Calculated properties

Within MACE-MPA-0 (machine-learned potential), rhombohedral Zr7Cr6 in R-3m, rhombohedral is found to have an atomic volume of 17.9 A^3/atom.

LaRe2B2 in I4/mmm was studied in DFT (r2SCAN), where its atomic volume equals 17.2 A^3/atom.

Within BLYP, trigonal ordered Sn0.1875Ge0.75Si0.0625 in P3m1, trigonal is found to have an atomic volume of 28.0 A^3/atom.

tetragonal ordered Zr4CuAs0.5P0.5 in P4/m, tetragonal (at p = 5 GPa) was studied in SevenNet-l3i5 (machine-learned potential), where its atomic volume equals 18.6 A^3/atom.

Within DFT-PBEsol, trigonal BeHg4S5 in P3m1, trigonal is found to have an atomic volume of 23.1 A^3/atom.

Within vdW-DF2, Pd5AuIn3 in P63/mcm (at 2.5 GPa) is found to have an atomic volume of 19.0 A^3/atom.

V5RhIn2 in P-4m2 was studied in DFT-PBEsol, where its atomic volume equals 14.7 A^3/atom.

monoclinic Fe2Pt3Ni2 in Cm, monoclinic (-2% (010) biaxial strain) was studied in DFT-PBEsol, where its atomic volume equals 12.6 A^3/atom.